Computed values

formula & space group & functional & result \\
\hline
LaTaO4 (lanthanum tantalate) & P-4m2 & GW (G0W0 from PBE) & calculated band-gap energy 3.11 eV \\
NiPt2P2O10 & P21/c & PBE+U & formation energy from the elements -1.73 eV atom⁻¹ \\